Density: calculated and measured

ottemannite Sn2S3 (Pnma)
- calculated, HSE06+D3: 4.97 g/cm³
- calculated, GGA-PBEsol: 4.843 g/cm³
- calculated, rev-vdW-DF2: 4.688 g/cm³
- calculated, r2SCAN+rVV10: 4.67 g/cm³
- calculated, rVV10: 4.518 g/cm³
- expt.: 4.806 g/cm³ (ottemannite, calculated from X-ray cell)
- expt.: 4.87 g/cm³ (ottemannite, synthetic)

NaSi6 (Cmcm)
- calculated, GGA-PBEsol: 2.41 g/cm³
- calculated, r²SCAN: 2.39 g/cm³
- expt.: 2.395 g/cm³

Tutton salt Rb2Cu(SO4)2·6H2O
- calculated, r2SCAN+U: 2.61 g/cm³
- calculated, r2SCAN+U+rVV10: 2.69 g/cm³
- calculated, r²SCAN: 2.61 g/cm³
- expt.: 2.57 g/cm³

alpha-LiAlO2 (R-3m)
- calculated, r2SCANh: 3.45 g/cm³
- calculated, r²SCAN: 3.42 g/cm³
- calculated, GGA-PBE: 3.31 g/cm³
- calculated, GGA-PBEsol: 3.401 g/cm³
- calculated, LDA: 3.516 g/cm³
- expt.: 3.41 g/cm³ (α)
- expt.: 3.401 g/cm³ (α)

half-Heusler HfNiSn (F-43m)
- calculated, r²SCAN: 10.54 g/cm³
- calculated, r2SCANh: 10.6 g/cm³
- calculated, GGA-PBEsol: 10.76 g/cm³
- calculated, GGA-PBE: 10.3 g/cm³
- calculated, LDA: 10.98 g/cm³
- expt.: 10.5 g/cm³ (AgAsMg type, powder, X-ray density)

pyrochroite (Mn(OH)2)
- calculated, GGA-PBE: 3.15 g/cm³
- expt.: 3.26 g/cm³ (298 K)

GaI3 (P21/c)
- calculated, r2SCAN+rVV10: 4.65 g/cm³
- calculated, r2SCAN+D4: 4.48 g/cm³
- expt.: 4.5 g/cm³ (monoclinic, 298 K)

SrFe2As2 (I4/mmm)
- calculated, GGA-PBE: 6.12 g/cm³
- calculated, r2SCAN+rVV10: 5.91 g/cm³
- calculated, GGA-PBEsol: 6.669 g/cm³
- calculated, r²SCAN: 5.8 g/cm³
- expt.: 6.098 g/cm³ (ThCr2Si2 type, single crystal, 250 K, single-crystal x-ray diffraction)

K2S2O6 (P321)
- calculated, r²SCAN: 2.28 g/cm³
- calculated, r2SCAN+rVV10: 2.39 g/cm³
- expt.: 2.28 g/cm³

cubic GeV4S8
- calculated, r2SCAN+rVV10: 3.84 g/cm³
- calculated, HSEsol: 3.88 g/cm³
- calculated, r²SCAN: 3.77 g/cm³
- calculated, GGA-PBE: 3.871 g/cm³
- expt.: 3.932 g/cm³ (cubic, calculated from X-ray cell)

Ba2S3 (I41md)
- calculated, HSE: 4.23 g/cm³
- calculated, r2SCAN+rVV10: 4.33 g/cm³
- calculated, HSEsol: 4.43 g/cm³
- calculated, GGA-PBE: 4.104 g/cm³
- calculated, r²SCAN: 4.22 g/cm³
- expt.: 4.13 g/cm³ (single crystal, X-ray density, X-ray diffraction)

1:2 ordered perovskite Ba3MgTa2O9
- calculated, HSE: 7.642 g/cm³
- calculated, GGA-PBE: 7.45 g/cm³
- calculated, r2SCANh: 7.65 g/cm³
- calculated, r2SCAN+rVV10: 7.69 g/cm³
- calculated, r²SCAN: 7.61 g/cm³
- expt.: 7.637 g/cm³ (hexagonal perovskite, ceramic, X-ray density)